Computed values

Calculations on SrSnF6 (R-3) with r2SCAN yield a lattice constant a of 6.150 Å and a lattice constant c of 15.17 Å. Calculations on TaMoN (R3m) with r2SCAN yield a density of states within about 0.2 eV of the Fermi level of 0.586 states/eV per atom and a mean Fermi velocity of 3.697 10⁵ m/s. Calculations on FePt6 (Immm) with SevenNet-0 (machine-learned potential) (remark: doubtful: it relaxed to a cell whose proportions differ from the given one's by over 8%) yield a formation energy of -0.01 eV/atom. With MACE-MPA-0 (machine-learned potential), we obtain for boron at the carbon position (site 1 of 4) in Si7C4Ge3 (P1) (1-in-8 replacement) a substitution energy of 0.05 eV. With optB88-vdW, we obtain for a neutral titanium-on-aluminum antisite defect in TiRu3Al2 (P4/mmm) (supercell of 24 atoms) a density of states within about 0.4 eV of the Fermi level of 0.569 states/eV per atom. Calculations on a neutral As vacancy (site 7 of 8) in In7AlAs8 (R3m) (48-atom cell) with HSEsol yield a calculated gap between filled and empty levels of 0.000 eV and a largest spin moment on one atom of 0.084 μB. Calculations on zirconium at the tantalum position (4-fold site) in Ta10Ge5Si (F222) (1-in-20 replacement) with r2SCAN+D3(BJ) yield a density of states within about 0.4 eV of the Fermi level of 0.313 states/eV per atom. With HSE06, we obtain for tin at the aluminum position (10-fold site) in NiAl5 (I4/mcm) (1-in-40 replacement) a density of states within about 0.4 eV of the Fermi level of 0.230 states/eV per atom. Calculations on Ta substituting for Sc (8-fold site) in Sc4Pt3Ag (R-3m) (1 in 16) with HSE06 yield a substitution energy of 1.87 eV. With PBEsol+DMFT, we obtain for Ni substituting for Au in MnAuZn6 (P4/mmm) (1 in 4) a largest lasting moment of a d shell in the paramagnet of 2.844 μB and a largest instantaneous moment of a d shell of 3.084 μB. With PBEsol, we obtain for Hf substituting for Ta (site 1 of 2) in Ta4Mo3 (R-3m) (1 in 16) a substitution energy of 0.48 eV. With r2SCAN+SOC, we obtain for Au6Ag2In (C2/m) (remark: doubtful: it includes the strain energy of another functional's geometry) a formation energy of -0.09 eV/atom. Calculations on the neutral carbon interstitial in PdCu5Zn6 (Cmmm) (relative to the pure elements, supercell of 36 atoms) with LDA (remark: doubtful: it includes the strain energy of another functional's geometry) yield a formation energy of 2.46 eV. Calculations on the (010) surface plane of Ti3MoSi4 (Cmc2_1) (9.9 Å thin film) with MACE-MPA-0 (machine-learned potential) yield a surface energy of 2.40 J/m2. With PBEsol, we obtain for Ti4MoCu3 (P4/mmm) a density of states within about 0.4 eV of the Fermi level of 1.081 states/eV per atom, a spin polarisation near the Fermi level of 3.31 % and a largest spin moment on one atom of 0.555 μB. With HSE03, we obtain for Mg3AuZn8 (Cm) a density of states within about 0.4 eV of the Fermi level of 0.206 states/eV per atom. With MACE-MPA-0+D3(BJ) (machine-learned potential), we obtain for Bi5SbTe8S (Cm) a shear modulus (Hill average) of 17.70 GPa, a Young's modulus (Hill average) of 45.95 GPa, a highest zone-centre vibration of the computed cell of 202.3 cm⁻¹, an energy of mixing from Bi5SbTe9 and Bi5SbS9 in the Cm structure of 12.69 meV/atom and a Poisson's ratio (Hill average) of 0.298. Calculations on the (001) surface plane of CsBeF3 (P2_12_12_1) (19.4 Å thin film) with TASK (remark: doubtful: the result may have an error that comes from the set-up or the analysis) yield a calculated band gap of 7.66 eV. Calculations on Ta2MoWSe8 (Pm) with rev-vdW-DF2 yield a volume of 21.2 Å³/atom. Calculations on a neutral cesium vacancy in Cs2PdI2Br4 (I4/mmm) (relative to the pure elements, supercell of 36 atoms) with r2SCAN+D3(BJ)-ATM (remark: doubtful: it includes the strain energy of another functional's geometry) yield a formation energy of 4.94 eV. With HSE03, we obtain for the (100) surface of AgZn2BO4 (I-42m) (9.5 Å film) an ionization energy of 7.12 eV. With r2SCAN, we obtain for the (110) surface plane of AuAsTe (P2_1/c) (8.4 Å thin film) an ionization energy of 4.92 eV. Calculations on chromium at the titanium position in Cu3Au-type TiPt3 (1-in-8 replacement) with PBEsol (remark: doubtful) yield a density of states within about 0.4 eV of the Fermi level of 0.572 states/eV per atom. With r2SCAN, we obtain for the (11-20) surface of V2CoNi2Si4 (P3m1) (5.6 Å film) (remark: doubtful) a surface energy of 1.74 J/m2. Calculations on gallium at the boron position in W2B (I4/mcm) (1-in-8 replacement) with PET-OMAD-S (machine-learned potential) yield a substitution energy of 2.25 eV. With r2SCAN, we obtain for the (110) surface of Pb2Ti3O8 (C2/m) (5.3 Å film) a surface energy of 0.70 J/m2. With r2SCAN+rVV10, we obtain for a neutral nickel vacancy in TaNi2Al3 (P4/mmm) (supercell of 24 atoms) a density of states within about 0.4 eV of the Fermi level of 0.344 states/eV per atom. With PBEsol, we obtain for Cd3Zn2Se2Te3 (R3m) an elastic Debye temperature of 192.3 K. With PBEsol, we obtain for the (010) surface of CaMnF6 (C2/m) (5.7 Å film) an ionization energy of 7.60 eV. Calculations on the (100) surface of PtNi4Cu4 (I4/mmm) (7.6 Å film) with PBEsol+DMFT yield a largest lasting moment of a d shell in the paramagnet of 0.671 μB, a largest instantaneous moment of a d shell of 1.027 μB and a mass enhancement of the quasiparticles of 2.762. With PBEsol, we obtain for BaCaCo5Ge4 (Cm) a calculated band gap of 0.00 eV. With r2SCAN, we obtain for Mn2CoGe (F-43m) (remark: doubtful: a reported test of magnetic order or of stability may not show what is said of it) a largest spin moment on one atom of 3.778 μB.